According to r²SCAN, the point defect S_F in α-AlF₃ [R3̄c] has a closest sulfur–fluorine distance, charge state +3 of 1.65 Å and a displacement of S from the lattice site in charge state +3 of 1.50 Å.